## monoclinic Sn2CuAs3(010) [Cc], thickness t = 12.4 Å
DFT-r2SCAN results
computed band gap: 0.00 eV

## Rh3InPbS2 [R-3m], neutral Rh-on-S antisite, 28-atom cell
DFT-PBEsol results
density of states within about 0.4 eV of the Fermi level: 0.422 states/eV per atom

## SnTa4C2P, slab model of the (11-20) surface, approximately 8 Å thick, indexed in the unit cell of the ordered structure
HSE03 results
density of states within about 0.2 eV of the Fermi level: 0.430 states/eV per atom

## cubic SnAlTi6C2 [Fm-3m]
RPA@r2SCAN results
energy of mixing from Ti3AlC and Ti3SnC in the Pm-3m structure: -3.408 meV/atom

## trigonal TiLiRb2Cl6 [P-3m1]
DFT-PBEsol results
largest spin moment on one atom: 0.823 μB

## D022 Al3Ta, tantalum-site lithium, substituted fraction x = 1/9
vdW-DF-C09 results
remark: doubtful: it includes the strain energy of another functional's geometry
substitution energy: 1.15 eV

## trigonal MoTaS3Se [P-3m1], neutral vacant sulfur site (site 1 of 3), 36-site supercell
r2SCAN+rVV10 results
mean outward shift of the defect site's first shell of neighbours: 0.034 Å
largest shift of a host atom: 0.139 Å

## rhombohedral HgMnSe2 [R-3m]
DFT-PBEsol results
density of states within about 0.2 eV of the Fermi level: 0.357 states/eV per atom
mean Fermi velocity: 3.424 10⁵ m/s
spin polarisation near the Fermi level: -37.88 %
largest spin moment on one atom: 2.671 μB

## monoclinic TiHf5N5(100) [C2/m], thickness t = 14.1 Å
HSEsol results
work function: 3.29 eV

## monoclinic Rb2HOBr(100) [P2_1/m], thickness t = 13.1 Å
HISS results
electron affinity: 0.73 eV

## monoclinic BaO6Br2 [C2/c]
mBEEF results
computed widest gap near the Fermi level: 5.058 eV
computed gap between filled and empty levels: 5.058 eV

## NaTmS2 [R-3m]
PBEsol+SOC results
density of states within about 0.4 eV of the Fermi level: 1.556 states/eV per atom
largest spin moment on one atom: 1.488 μB
largest orbital moment on one atom, in size: 2.557 μB

## monoclinic ZnN6 [C2], zinc-site molybdenum, x_Mo = 12.5%
LDA+U results
net spin moment of the cell: 2 μB
largest spin moment on one atom: 1.265 μB

## tetragonal Pt3Mo(100) [I4/mmm], thickness t = 3.9 Å
DFT-PBEsol results
work function: 5.59 eV

## majindeite (Mo3Mg2O8), magnesium-site tantalum (6-fold site), substituted fraction x = 1/4
DFT-r2SCAN results
remark: doubtful: a label or description may not fit the structure that was computed
lattice constant a: 5.774 Å
lattice constant c: 10.42 Å
mean distance from the doped site to its 6 nearest neighbours: 2.014 Å
change in volume per atom: 1.480 %

## hexagonal MnNb3Se6 [P6_322], selenium-site iodine, substituted fraction x = 1/24
DFT-PBEsol results
substitution energy: 0.75 eV

## monoclinic NiAgO2(100) [C2/m], thickness t = 5.2 Å
r2SCAN+rVV10 results
electron affinity: 5.00 eV

## HfZrTi2As2 [Cmcm]
PET-MAD-S 1.6 (machine-learned potential) results
shear modulus (Hill average): 60.07 GPa
Young's modulus (Hill average): 155.2 GPa
Poisson's ratio (Hill average): 0.292
longitudinal speed of sound in a polycrystal: 5.007 km/s
transverse speed of sound in a polycrystal: 2.715 km/s
elastic Debye temperature: 347.4 K

## rhombohedral Cd2STe(11-20) [R3m], thickness t = 6.5 Å
WC results
computed band gap: 1.55 eV

## orthorhombic Al3Pd5 [Pbam], aluminum-site gallium (8-fold site), substituted fraction x = 1/12
DFT-r2SCAN results
substitution energy: 0.59 eV

## tetragonal Bi2Ca4O [I4/mmm], oxygen-site sulfur, substituted fraction x = 1/5
r2SCANh results
computed widest gap near the Fermi level: 1.710 eV
computed gap between filled and empty levels: 1.710 eV

## tetragonal CuSrF4 [I4/mcm], copper-site lithium, substituted fraction x = 1/4
DD-RSH-CAM results
computed gap between filled and empty levels: 2.935 eV
net spin moment of the cell: 2 μB
largest spin moment on one atom: 0.917 μB

## Pb2CaBr6, neutral lead on the bromine site (next to 3 Pb) in a sheet, 27-site supercell
DFT-r2SCAN results
computed widest gap near the Fermi level: 1.454 eV
computed gap between filled and empty levels: 1.025 eV

## orthorhombic In2MoSbO8 [Cmmm], neutral vacant oxygen site (next to 1 Mo), 24-atom supercell, elemental reference states
r2SCAN+D3(BJ) results
remark: not the ground state; doubtful: it includes the strain energy of another functional's geometry
formation energy: 4.58 eV

## monoclinic NiCoMnSe3 [P2_1/m], nanosheet, 2L
PBEsol+DMFT results
largest lasting moment of a d shell in the paramagnet: 3.387 μB
largest instantaneous moment of a d shell: 3.613 μB

## Zn3Al2Si3N8 [Pm], O substituting for N (site 6 of 8), 1 in 16
r2SCAN+D3(BJ)-ATM results
density of states within about 0.4 eV of the Fermi level: 0.184 states/eV per atom

## tetragonal CoSrSi [P4/nmm]
r2SCAN+rVV10 results
volume: 22.5 Å³/atom

## A15 Nb3Te, niobium-site rhenium, substituted fraction x = 1/24
optB86b-vdW results
density of states within about 0.4 eV of the Fermi level: 0.565 states/eV per atom

## Ba3CrN3 [P63/m], (0001) surface, 5.4 Å film
DFT-PBEsol results
electron affinity: 1.64 eV

## rhombohedral Y2CSe [R-3m]
WC results
computed band gap: 0.00 eV

## V7Co [I4/mmm], (100) surface, 8.2 Å film
DFT-r2SCAN results
mean distance to the nearest neighbour: 2.442 Å
distance between the film's outermost nuclei: 6.282 Å
shortest distance between two atoms: 2.341 Å

## orthorhombic CaBaSi(010) [Pnma], thickness t = 10.0 Å
DFT-HSE06 results
electron affinity: 2.02 eV